Calculated properties

Formula, Case, Theory, Mean Bader charge on Ba atoms [e], Mean Bader charge on Hf atoms [e], Mean Bader charge on O atoms [e]
polar Pca2₁ HfO₂ containing Ba on 6.25% of cation sites together with compensating O-site vacancies on 3.12% of O sites, "(111) growth plane, -2% biaxial strain, disorder represented by a single quasi-random Hf₃₀Ba₂O₆₂ supercell", r²SCAN+rVV10, 1.52, 2.71, -1.36